DFT results

With r2SCAN, we obtain for CuMoO4-III (P-1) an elastic tensor component C11 of 178 GPa, an elastic tensor component C12 of 99.6 GPa, an elastic tensor component C13 of 100 GPa, an elastic tensor component C22 of 250 GPa, an elastic tensor component C23 of 102 GPa and an elastic tensor component C33 of 189 GPa. With r2SCAN, we obtain for RhGaGe (F-43m) a CIELAB lightness L* of 73, a CIELAB a* (+ red, − green) of 5, a CIELAB b* of -5 and a CIELAB chroma C* of 7. Calculations on C5H8ClN3 (C2/m) with HSE06 yield a calculated Eg (direct) of 3.84 eV and a calculated band gap in the presence of spin-orbit coupling of 3.72 eV. With r2SCAN, we obtain for Ga1 La1 Si1 Y1 (Amm2) an average volume of lanthanum atoms by Bader partitioning of 25.0 Å3, an average volume of yttrium atoms by Bader partitioning of 18.7 Å3, an average volume of gallium atoms by Bader partitioning of 26.3 Å3 and an average volume of silicon atoms by Bader partitioning of 30.0 Å3. With r2SCAN, we obtain for Hf2SbAs (R3m) an average volume of hafnium atoms by Bader partitioning of 15.4 Å3, an average volume of antimony atoms by Bader partitioning of 30.7 Å3 and an average volume of arsenic atoms by Bader partitioning of 25.1 Å3. With r²SCAN shifted to the HSE06 gap, we obtain for O6 Rb2 Sr2 Te1 (C2/m) a long-wavelength refractive index of 1.70, a high-frequency relative permittivity of 2.87, a refractive index at a wavelength of 589 nm of 1.72, a long-wavelength refractive-index anisotropy of 0.036, a birefringence value (Δn) at λ = 589 nm of 0.038 and a V-number of 40. Calculations on Ce1 Cl1 N1 (R-3m) with r²SCAN+rVV10 yield a hole effective mass in the ab plane of 1.0 m_e. With r²SCAN shifted to the HSE06 gap, we obtain for O12 Se1 Tm6 (R-3) (remark: 4f levels left out) an energy at which direct absorption first reaches 1 per micrometre of 4.00 eV, a calculated onset–gap separation (E_onset − E_gap) of 0.15 eV, an energy at which direct absorption first reaches 10 per micrometre of 5.66 eV, a direct absorption coefficient at 589 nm of 0.00 per μm and an ideal solar cell efficiency η (thickness L = 0.5 μm, direct absorption) of 0.0 %. With r²SCAN + SOC, we obtain for In2 K2 Te3 (C2/m) a hole-band spin splitting of 0.00 meV, a VB spin-splitting coefficient α of 0.00 eV Å, a conduction-band spin splitting Δc of 0.00 meV and a spin-splitting parameter α of the conduction band of 0.00 eV Å. Calculations on Co1 Mo1 O6 Te1 (P21212) with r²SCAN+U+rVV10 yield an electric field gradient Vzz at Co of -6.40 ×10²¹ V/m², a ηQ(Co) of 0.42, a magnitude of CQ(Co) of 65.0 MHz, a highest Co NQR frequency of 13.7 MHz, an electric field gradient Vzz at Mo of -8.86 ×10²¹ V/m² and a ηQ(Mo) of 0.63. With r2SCAN, we obtain for Ca1 Li2 O7 Ta2 (I4/mmm) a magnitude of CQ(Ca) of 0.119 MHz, a highest Ca NQR frequency of 0.025 MHz, an electric field gradient Vzz at Ta of -13.6 ×10²¹ V/m², a ηQ(Ta) of 0.00, a magnitude of CQ(Ta) of 1039 MHz and a highest Ta NQR frequency of 223 MHz. With r2SCAN, we obtain for MgZr2Al2 (P4/mbm) an elastic tensor component C11 of 163 GPa, an elastic tensor component C12 of 43.5 GPa, an elastic tensor component C13 of 78.6 GPa, an elastic tensor component C33 of 128 GPa, an elastic tensor component C44 of 104 GPa and an elastic tensor component C66 of 83.3 GPa. Calculations on In3 La2 Zn1 (Fmmm) with r2SCAN yield an interband part of Im ε(ω) at a photon energy of 0.5 eV of 30, an interband part of Im ε(ω) at a photon energy of 0.75 eV of 24, an interband part of Im ε(ω) at a photon energy of 1 eV of 19, an interband part of Im ε(ω) at a photon energy of 1.25 eV of 25, an interband part of Im ε(ω) at a photon energy of 1.5 eV of 30 and an interband part of Im ε(ω) at a photon energy of 2 eV of 17. Calculations on Nb3 P1 Te3 (P63/m) with HSE06 yield a calculated bandgap energy of 0.0 eV. With r²SCAN + SOC, we obtain for Ba6Sb3As (P21/c) a r2SCAN+SOC band gap of 1.09 eV. With r2SCAN, we obtain for Cu2 Si2 Th1 (I4/mmm) a Si 3p PDOS per atom integrated over occupied states of 3.1 and an EF-referenced center of mass of the occupied Si 3p partial DOS of -3.84 eV.